We ran DFT (r2SCAN) on neutral antisite Hf on the Ti sublattice in hafnium titanium nitride (HfTi2N3) (space group P-3m1, #164) (24 atoms per supercell) and found that its density of states within about 0.4 eV of the Fermi level is 0.349 states/eV per atom.